{"compound": "amorphous In-Ga-Zn-O (In:Ga:Zn = 1:3:6)", "system": "O atom (neighbours Ga at 1.88 Å (which has 4 O), Zn at 2.03 Å (4 O), Zn at 2.04 Å (4 O), Zn at 2.08 Å (3 O); 2.91 Å from the defect) at interstitial H (charge -1; as H on metal; nearest metals Zn at 1.7 Å, Zn at 1.7 Å, Zn at 2.9 Å, Ga at 3.0 Å and Zn at 3.3 Å)", "method": "HSE06 on r2SCAN geometries", "remark": "such values missed their lab check; a learned potential made the glass; usually not the lowest form at this charge; includes a lasting rearrangement of the glass", "quadrupole coupling C_Q of ¹⁷O [MHz]": -2.31, "field-gradient asymmetry η": 0.68}
{"compound": "CaGaGe", "space_group": "No. 194", "system": "structure optimized with r2SCAN", "method": "DFT (r2SCAN)", "ballistic conductance per area (across the (0001) plane) [×10¹⁵ S/m²]": 0.223, "ballistic conductance per area (across the (10-10) plane) [×10¹⁵ S/m²]": 0.129, "ballistic conductance per area (across the (11-20) plane) [×10¹⁵ S/m²]": 0.125, "ballistic conductance per area (across the (10-11) plane) [×10¹⁵ S/m²]": 0.137}
{"compound": "reaction Rh(C2H4)2(Cp)* → Rh(C2H4)2* + (Cp)* on Al/Rh-terminated RhAl(110)", "method": "RPBE//rev-vdW-DF2", "remark": "the saddle is mainly another motion than the bond's breaking; the reactant is unbound in this method, so this means little", "activation barrier from the adsorbed reactant [eV]": 1.46}
{"compound": "reaction [IrCl3]2(g) → 2 Ir(s) + 3 Cl2(g)", "method": "optB88-vdW//rev-vdW-DF2", "remark": "this method missed its lab check, putting depositions too far uphill", "electronic reaction energy [eV]": 1.65, "reaction free energy with each gas at 1 bar (200 °C) [eV]": 0.41, "reaction free energy with each gas at 1 bar (300 °C) [eV]": 0.17, "reaction free energy with each gas at 1 bar (400 °C) [eV]": -0.07}
{"compound": "outward hopping of O atoms at the Al-terminated (001) facet of θ-CuAl2", "system": "O coverage 9.6 atoms/nm² (7 per cell), most weakly bound atom moving from its most stable subsurface site (depth ≤ 2.15 Å) to its most stable surface site, the rest staying adsorbed", "method": "rev-vdW-DF2", "remark": "not checked against measurements; the layer reconstructs the surface, and other reconstructions may be lower; a host atom moved far off its site; a whole plane shifted sideways, so it may depend on the slab's size", "overall barrier (without zero-point energy) [eV]": 0.83, "zero-point correction to the barrier [eV]": -0.03, "rate prefactor (300 °C) [s⁻¹]": 6.6e+12}
{"compound": "the reaction cyclo[CCCHCHCHCH]* → CCHCHCHCHC* on Ru(10-15)", "method": "optB88-vdW//rev-vdW-DF2", "remark": "the same calculation in rev-vdW-DF2 missed its lab check", "activation barrier from the adsorbed reactant [eV]": 0.65}
{"compound": "MoSi2", "system": "step along [1-11] on the (110) surface, C11b structure, unreconstructed, one layer high, from the vicinal (3 2 -1) surface with terraces 9.8 Å wide, third lowest-energy edge termination in PBEsol at midway chemical potentials, whose least coordinated atom is Mo with 5 neighbours, with 1 fewer Si atom per period than the crystal and its terraces would have, for the Mo atom with 5 neighbours within 3.13 Å", "method": "DFT (PBEsol)", "outward displacement from the bulk site (normal to the vicinal surface) [Å]": -0.14, "mean change in its bond lengths from the bulk [%]": -4.0, "centre of its occupied d states (relative to the Fermi level) [eV]": -1.94}
{"compound": "Si-terminated bare CoSi2(111) surface (outermost trilayer Si-Co-Si)", "system": "N atom (bonded to 2 C and Zr, and to Si of the surface; one of 3 alike) of intact adsorbed ZrCp(NMe2)3, surface concentration Γ = 0.91 nm⁻²", "method": "PBEsol ΔSCF on r2SCAN+rVV10 geometries", "remark": "its lab check passed, but had no case like this", "core-level N 1s binding energy (from the Fermi level, calibrated to one measured line) [eV]": 399.16}
{"compound": "boron-doped SiGe (F-43m) with a dopant concentration of 8.7×10²⁰ atoms/cm³ (3.7% of the silicon replaced)", "system": "non-SOC calculation, ordered alloy host at its undoped r2SCAN lattice constants, periodic neutral impurity array", "method": "DFT (r2SCAN)", "remark": "not checked against measurements", "band velocity relative to the undoped band's (corrected for the array's band folding, at the Fermi surface)": 1, "spectral weight kept by the unfolded band (at the Fermi surface) [%]": 99, "share of the band on B (at the Fermi surface) [%]": 2.0, "share of the band on the replaced atom before doping (at the Fermi surface) [%]": 1.5}
{"compound": "gaseous GeH(GeH3)", "system": "name: (germyl)hydridogermanium", "method": "PBE0-D3(BJ)//ωB97X-D3(BJ)", "vertical ionization energy [eV]": 8.67}
{"compound": "SiH3OH adsorbed on Mo(110)", "method": "detailed balance with unit sticking on RPBE//rev-vdW-DF2", "remark": "the same calculation in rev-vdW-DF2 missed its lab check on binding energies; some starts fell apart, so it may be short-lived", "log10 of the desorption rate constant in s⁻¹ (200 °C)": -3.3, "log10 of the desorption rate constant in s⁻¹ (300 °C)": 0.3, "log10 of the desorption rate constant in s⁻¹ (400 °C)": 2.7}
{"compound": "AlN", "space_group": "P63mc", "system": "inversion domain boundary of the type IDB* on (10-10), under 2% tensile biaxial strain in the plane", "method": "HSE06 on r2SCAN geometries", "remark": "not checked against measurements", "fault energy [mJ/m²]": 167}
{"compound": "aqueous [YF(OH)(H2O)6]⁺", "system": "dodecahedral, singlet", "method": "ωB97M-V/SMD//B3LYP-D4 with no outer waters", "HOMO energy [eV]": -10.260, "LUMO energy (may be a diffuse state) [eV]": 0.404, "continuum solvation energy [kJ/mol]": -419.2, "dipole moment (about the center of mass) [D]": 12.08}
{"compound": "hydrogen interstitial defect in a-In-Ga-O, In/Ga = 3/1", "system": "simulation cell of 180 atoms, sample ID 5, Fermi level at the conduction band bottom, energies vs. ½H2", "method": "HISS", "remark": "a learned potential made the glass; not checked against measurements", "formation energy at the most stable site (charge +1) [eV]": -0.95, "formation energy at the most stable site (charge -1, counting only the hydride at -1) [eV]": 0.67, "formation energy at the most stable site (charge -1, as a hydroxyl beside two trapped electrons) [eV]": -0.13}
{"compound": "3C-silicon carbide", "system": "Ga-for-C substitution (Ga_C), q = -1, defect density 1×10²⁰ cm⁻³, without phonon-carrier scattering", "method": "HSE06 (partly with r2SCAN force constants) + T-matrix and Boltzmann transport", "remark": "the same calculation in r2SCAN missed its lab check on dopants that give free carriers; the defect's scattering is probably a little low", "mean phonon-defect scattering rate (2 THz) [ns⁻¹]": 0.54, "mean phonon-defect scattering rate (3 THz) [ns⁻¹]": 4.7, "mean phonon-defect scattering rate (4 THz) [ns⁻¹]": 52, "mean phonon-defect scattering rate (6 THz) [ns⁻¹]": 150, "mean phonon-defect scattering rate (8 THz) [ns⁻¹]": 140, "mean phonon-defect scattering rate (12 THz) [ns⁻¹]": 120}
{"compound": "layered hexagonal (held flat) GaN with Mg on 25% of the cation sites and Nb on 12.5% of the cation sites", "system": "stress-free, one quasi-random Ga30Mg12Nb6N48 cell", "method": "DFT (r2SCAN)", "remark": "not checked against measurements", "energy relative to the wurtzite phase [meV per formula unit]": 218.0}
{"compound": "disordered RuO2 layer on Ru(0001), with 3.8 OH per nm² (a model of ruthenium's native oxide)", "system": "reaction Hf(NMe2)4 → C8H23HfN4* + H* (by C-H scission; Hf(NMe2)4 = tetrakis(dimethylamido)hafnium), 1.57 nm² cell", "method": "r2SCAN+rVV10", "remark": "not checked against measurements; one patch of a glass that a learned potential made; other bonds change too", "reaction energy (from the separated reactants to the adsorbed products, with the surface annealed) [eV]": -3.46}
{"compound": "Si0.5Ge0.5(100)-(2×1), with one H on each dimer atom", "system": "etch step (*Ge)2(*GeH)SiH + HCl(g) → (*Ge)2SiHCl + *GeH2 (HCl breaking the Si-Ge dimer bond), at a site where one Si atom starts bonded to H at 1.49, Ge at 2.38, Ge at 2.39, Ge at 2.44 Å, 1.22 nm² cell", "method": "RPBE//r2SCAN+rVV10", "remark": "not checked against measurements; one random arrangement of the alloy", "adsorption energy before reaction (negative if bound) [eV]": 0.08, "reaction energy (from the separated reactants to the product) [eV]": -0.34}
{"compound": "rhombohedral YOF", "space_group": "R-3m", "system": "N on F's site, with the pure elements as reservoirs", "method": "r2SCAN with HSE06 band edges", "remark": "not checked against measurements", "formation energy with Fermi level in mid gap [eV]": 7.74, "most stable charge with Fermi level in mid gap [e]": -2}
{"compound": "nitrogen substituting for oxygen in amorphous indium gallium zinc oxide (In:Ga:Zn = 3:1:1)", "system": "O site originally coordinated by three Zn (1.96, 2.06, 2.14 Å) and one In (2.08 Å)", "method": "HISS", "remark": "a learned potential made the glass; not checked against measurements, and a related check on crystals missed; one site in one model", "reaction energy of filling the O vacancy (negative if favourable) (from ½N2, charge 0 when empty and -1 when filled, Fermi level at the conduction band minimum) [eV]": 0.59, "reaction energy of filling the O vacancy (negative if favourable) (from ½N2, charge +2 when empty and -1 when filled, Fermi level at the conduction band minimum) [eV]": 0.22}
{"compound": "perovskite CaTiO3 supercell of 8 formula units with 1 Ti replaced by Mg and 1 O removed", "system": "lowest-energy configuration found, zero stress, space group P1, pseudocubic axes with a ≤ b ≤ c", "method": "PBEsol on r2SCAN+rVV10 geometries", "remark": "this method missed its lab check", "optical permittivity along a": 5.62, "optical permittivity along b": 5.61, "optical permittivity along c": 5.63}
{"compound": "the reaction CH* → C* + H* on Al/Sc-terminated Al3Sc(111)", "method": "rev-vdW-DF2", "remark": "this method missed its lab check", "activation barrier from the adsorbed reactant [eV]": 1.44}
{"compound": "ZrO2:Ca (Pca2₁, 3.12% cation-site substitution, 1.56% of O sites vacant for charge balance)", "system": "0 GPa, Zr31CaO63 quasirandom supercell, single configuration", "method": "DFT (r2SCAN)", "remark": "not checked against measurements", "Hill bulk modulus [GPa]": 201, "Hill shear modulus [GPa]": 99}
{"compound": "indium(III) arsenide", "space_group": "No. 216", "system": "Bi substituting for As at the (111) coherent twin boundary, rotation-type twin, total supercell charge 0", "method": "PBEsol on r2SCAN geometries", "remark": "not checked against measurements", "segregation energy (on the site nearest the fault plane, negative if bound) [eV]": -0.009}